Simulation summary

1. AsCrS4 [No. 12]: MS-PBEl (remark: doubtful: it includes the strain energy of another functional's geometry) heat of formation -0.28 eV/atom
2. Bi2Se2Te [No. 71]: PBEsol heat of formation -0.23 eV/atom; vs experiment: Bi2Se2Te (R-3m): formation enthalpy -128 kJ/mol, or -0.265 eV/atom
3. Rb3Ag3Sb2 [R-3m]: r2SCAN heat of formation -0.42 eV/atom
4. titanium tungsten silicide Ti2WSi2 [No. 127]: SevenNet-0 (machine-learned potential) heat of formation -0.74 eV/atom
5. ordered AlAs0.4Sb0.6 [No. 119]: r2SCAN-L (remark: doubtful: it includes the strain energy of another functional's geometry) heat of formation -0.38 eV/atom
6. Pt-Ag-Ti-Cu compound Pt4AgTi4Cu [No. 25]: MACE-MPA-0 (machine-learned potential) heat of formation -0.63 eV/atom
7. V-Au compound VAu2 [No. 139]: TPSS (remark: not the ground state; doubtful: it includes the strain energy of another functional's geometry) heat of formation 0.00 eV/atom
8. ScY2AlN4 [P2/m]: PET-OMAD-S (machine-learned potential) heat of formation -1.64 eV/atom
9. potassium chloride KCl2 [No. 139]: HSE06 heat of formation -1.39 eV/atom
10. calcium magnesium sulfide Ca4MgS5 [No. 71]: LDA heat of formation -2.18 eV/atom
11. At3La [No. 63]: rVV10 heat of formation -1.51 eV/atom
12. Ru2AlSi2 [P-3m1]: MACE-MPA-0 (machine-learned potential) heat of formation -0.47 eV/atom
13. Ta-Ir-Cu compound TaIrCu4 [No. 216]: HSE06 (remark: doubtful: it includes the strain energy of another functional's geometry) heat of formation -0.14 eV/atom
14. HTaTe2 [No. 160]: SCAN+rVV10 heat of formation -0.41 eV/atom
15. CdSb4SeTl4 [No. 160]: r2SCAN heat of formation -0.05 eV/atom
16. Hg4S2SeTe [P-4m2]: PBEsol heat of formation -0.17 eV/atom